crystal; space group; case; theory; remark; log10 of the solubility in He atoms per host atom (100 °C); log10 of the solubility in He atoms per host atom (400 °C); log10 of the solubility in He atoms per host atom (800 °C)
AlN₂Ti; I4₁/amd; interstitial helium atom, in equilibrium with helium at 1 bar, assuming no compound precipitates; PBEsol on rescaled r2SCAN geometries; not checked against measurements; -75.8; -45.0; -30.7